Simulation summary

Within transition-state theory on PBEsol with r²SCAN+rVV10's prefactor, Bi/Ag(100), single adatom at a close-packed step (remark: the same calculation in r2SCAN+rVV10 missed its lab check on barriers) is found to have a terrace site-to-site jump frequency per path at 25 °C of 2.3 s⁻¹, a terrace site-to-site jump frequency per path at 100 °C of 560 s⁻¹, a terrace site-to-site jump frequency per path at 250 °C of 290000 s⁻¹ and a terrace site-to-site jump frequency per path at 400 °C of 9.1e+06 s⁻¹.